Computed values

[r²SCAN+U] USc2NaO6 in R3, rhombohedral: mh* (ab plane) = 44 mₑ
[DFT-r2SCAN] ZnCu2PtSc4 in R-3m, rhombohedral: real dielectric function ε1(633 nm) = -3.0, ε″(633 nm) = 8.9
[DFT-r2SCAN] Pd9La2Sb3 in Cmcm, orthorhombic, 121Sb Mössbauer spectrum: average isomer shift relative to InSb = 2.21 mm/s
[r²SCAN+rVV10 shifted to the HSE06 gap] NbFr2At6 in I4/mmm, tetragonal: n∞ = 2.41, optical permittivity ε_opt = 5.81, index of refraction n for 589 nm light = 3.79, long-wavelength birefringence = 0.203, Δn(589 nm) = 0.951, optical absorption edge at 1 μm⁻¹ (direct transitions only) = 1.84 eV